Compound  Case  Method  Remark  Activation energy Ea with respect to the adsorbed reactant state [eV]  Transition-state energy relative to the separated reactants [eV]  Reverse barrier height measured from the adsorbed product state [eV]
amorphous SiO2 surface bearing 1.4 free OH groups per square nanometer  etch step (*O)2Si(OH)2 + H2O(g) + H2O(g) → (*O)Si(OH)3 + *OH + H2O(g) (H2O breaking the Si-O back bond, with a second H2O as the proton's relay; once the site has reacted with 1 H2O), at the Si that starts bonded to O at 1.61, O at 1.63, O at 1.63 and O at 1.64 Å, whose 1.61 Å bond breaks, 1.45 nm² cell  RPBE//r²SCAN+rVV10  r2SCAN+rVV10 missed its lab check on barriers; a higher saddle may lie on the way; one patch of a glass that a learned potential made; one site of one small amorphous model; the barrier may be largely the molecule's release from another site; the saddle may be that of another motion; the surface is metastable, as it has a lower form  2.63  1.32  1.20